First-principles data

the Hf4Ru5Sn (1 0 1) surface (space group P4/mmm, #123) (9.5 Å thick) was studied in HSE06 hybrid DFT, where its work function equals 3.51 eV.

the TiCu3Al2 (10-10) surface (space group P6_3/mmc, #194) (7.1 Å thick) was studied in r2SCAN meta-GGA, where its work function equals 4.34 eV.

The (100) surface of V5Ru2Fe (space group I4/mmm) (6.2 Å film) was studied in HSE06 hybrid DFT, where its work function equals 4.77 eV.

the TiV2C2 (0 1 0) surface (space group Immm, #71) (4.0 Å thick) was studied in HSE06 hybrid DFT, where its work function equals 3.91 eV.

Within r2SCAN+rVV10, the HfNiSi2 (1 0 0) surface (space group P4/nmm, #129) (14.6 Å thick) is found to have a work function of 4.51 eV.

the EuSnF7 (0 0 1) surface (space group P2_1, #4) (8.1 Å thick) was studied in GGA-PBEsol, where its work function equals 8.80 eV.

Within GGA-PBEsol, the Zr3Co2Cu3 (10-10) surface (space group P-62m, #189) (11.3 Å thick) is found to have a work function of 3.78 eV.

the Zr2CoGa (0 1 0) surface (space group P2_1/m, #11) (7.5 Å thick) was studied in vdW-DF3-opt2, where its work function equals 4.12 eV.

the Ti8Zn (0 0 1) surface (space group I4/mmm, #139) (3.9 Å thick) was studied in GGA-PBEsol, where its work function equals 3.80 eV.

The (11-20) surface of SrGa5 (space group P6/mmm) (11.4 Å film) was studied in optPBE-vdW, where its work function equals 3.48 eV.

Within DFT-LDA, the CuInGa3 (0 1 0) surface (space group P2_1/m, #11) (7.8 Å thick) is found to have a work function of 4.44 eV.

Within r2SCAN+SOC, the CaPt2GaSn (1 0 1) surface (space group P4/nmm, #129) (7.9 Å thick) is found to have a work function of 3.42 eV.